First-principles data

Calculations on Ti₅AuN₄ (No. 166) (compare: mixture) with RPBE against the same mixture relaxed again yield an energy above the competing-phase mixture (RPBE) of 26 meV per atom.
Calculations on Ti7AgAl24 (P4/mmm) (compare: mixture) with RPBE against the same mixture relaxed again yield an energy above the competing-phase mixture (RPBE) of 18 meV per atom.